r2SCAN+D3(BJ) predicts that C7H5BrS2 (P21) has a hole mass (harmonic mean over directions) of 2.516 m_e.
PBEsol+D3 gives C₄H₄Cl₂ (P-1, #2) a hole mass (harmonic mean over directions) of 3.422 m_e.
mBJ gives Ag₂MgSe₂SnTe₂ (C2, #5) a hole mass (harmonic mean over directions) of 0.410 m_e.
DFT-PBEsol predicts that Cs₂IrO₆Rb (Fm-3m, #225) (remark: doubtful) has a hole mass (harmonic mean over directions) of 5.662 m_e.
DFT-r2SCAN predicts that N₂Se₂Sr₅ (C2/m, #12) (under 6 GPa) has a hole mass (harmonic mean over directions) of 1.011 m_e.
DFT-HSE06 predicts that Rb2TiClBr5 (I4mm) (remark: doubtful) has a hole mass (harmonic mean over directions) of 1.237 m_e.
DFT-PBEsol predicts that O₄SnU (I4₁/amd, #141) (remark: doubtful: the gap is so narrow that the bands may be inverted) has a hole mass (harmonic mean over directions) of 0.691 m_e.
DFT (LDA) predicts that CsSe3 (P-1) (+2.4% uniaxial strain along [001]) has a hole mass (harmonic mean over directions) of 2.506 m_e.
DFT-PBEsol gives wurtzite CdTe ((10-10) biaxial strain, ε∥ = +1.6%, ε⊥ = 0) a hole mass (harmonic mean over directions) of 0.163 m_e, an energy relative to the unstrained cell of 4.534 meV/atom and a mean in-plane stress, positive in tension of 1.418 GPa. Experiment gives unstrained CdTe (zincblende, F-43m) a hole mass of 0.66 m_e.
r2SCAN+D3(BJ) predicts that Al₂S₂Se₃ (Cm, #8) (uniaxially strained by +1% along [010]) has a hole mass (harmonic mean over directions) of 2.917 m_e.
DFT-PBEsol predicts that NbO₅V (P4/nmm, #129) (+2% strain along the [001] axis, no transverse cell relaxation) has a hole mass (harmonic mean over directions) of 2.135 m_e.
DFT-r2SCAN gives Ba2BiTaO6 (C2/m) (-1.5% uniaxial strain along [010]) (remark: doubtful) a hole mass (harmonic mean over directions) of 0.415 m_e.
r2SCAN+D3(BJ) gives AsCl₅ (C2/m, #12) (remark: doubtful) a hole mass (harmonic mean over directions) of 1.684 m_e.
DFT (LDA) predicts that C4H12I4N2 (P-1) has a hole mass (harmonic mean over directions) of 1.352 m_e.
DFT-r2SCAN gives Bi2GeO5 (Cmc21) (-1.2% uniaxial strain along [010]) a hole mass (harmonic mean over directions) of 1.514 m_e, an energy relative to the unstrained cell of 0.792 meV/atom and a uniaxial stress, positive in tension of -1.220 GPa.
r2SCAN+D3(BJ) predicts that C₂H₇N₃O₂ (P-1, #2) ((010) biaxial strain, ε∥ = +2.4%, ε⊥ = 0) (remark: doubtful) has a hole mass (harmonic mean over directions) of 3.979 m_e.